First-principles data

We ran HSE on the Sc$_{\mathrm{Ga}}$–Li$_{\mathrm{Ga}}$ complex in gallium nitride (charge -1, spin 1/2, about C1 symmetry, nucleus: Ga with 4 N at 1.93 to 1.95 Å, 1.94 Å from the atom with the most spin, the higher in isotropic coupling's size of 2 such) (remark: the isotropic part lacks core polarization) and found that its isotropic ⁶⁹Ga hyperfine coupling a is -100 MHz and its axial ⁶⁹Ga hyperfine coupling b (A∥ = a + 2b) is -0.69 MHz.